DFT results

When SSc4SeTe4 in #6 is calculated with rVV10, the formation energy from the elements is -1.35 eV atom⁻¹.
We ran DFT-r2SCAN on Y3Sc2GaN6 in Cmmm (remark: without LO-TO splitting) and found that its maximum zone-center phonon frequency (no LO-TO splitting) is 571 cm-1.
When AlO4W in #12 ((010) biaxial strain, ε = +1%) is calculated with r2SCAN+SOC, the calculated lowest direct bandgap is 1.402 eV.
We ran optB88-vdW on Ba4Pt2ZnCuSb4 in Imm2 (-3% uniaxial strain along [001]) and found that its D(E) averaged from about 0.4 eV below to about 0.4 eV above EF is 0.249 states/eV per atom, its strain energy is 7.627 meV/atom and its stress along the uniaxial loading direction (positive for tension) is -2.693 GPa.
When Al2GaN6Sc3 in #164 is calculated with DFT-r2SCAN (remark: without LO-TO splitting), the maximum zone-center phonon frequency (no LO-TO splitting) is 758 cm-1.
When CuTa2 in #11 is calculated with DFT-HSE06, the D(E) averaged from about 0.2 eV below to about 0.2 eV above EF is 0.614 states/eV per atom.
We ran WC on ordered Mg0.5Cd0.5S in #160 (remark: doubtful: it includes the strain energy of another functional's geometry) and found that its energy per atom referenced to the P-4m2 structure is 1.52 meV/atom.
When BaB2C2 in I4/mcm is calculated with DFT-r2SCAN, the lowest q = 0 optical phonon frequency ν_opt (minus sign if imaginary) is 81.66 cm-1 and the c-axis κ_lat at 300 K is 16.57 W/(m·K).
When Cs2Cd2SnTe4 in C2/m (-3% uniaxial strain along [100], other dimensions held) is calculated with DFT-HSE06, the calculated lowest direct bandgap is 2.068 eV.
When As2Ga3InSb2 in #160 is calculated with DFT-PBEsol, the lowest q = 0 optical phonon frequency ν_opt (minus sign if imaginary) is 34.63 cm-1.
We ran r2SCAN50 on LiRhSbSc in #216 and found that its volume is 15.9 A^3/atom.
When Co2Mg6Ni3Rh in #71 is calculated with DFT-HSE06, the volume is 13.7 A^3/atom.